Simulation summary

optB86b-vdW predicts that Nb3Ru5Ir4 in Pmmm has a heat of formation of -0.37 eV atom⁻¹.

r2SCAN+D3(BJ) predicts that SnPtS2Te2 in P2/m has a heat of formation of -0.42 eV atom⁻¹.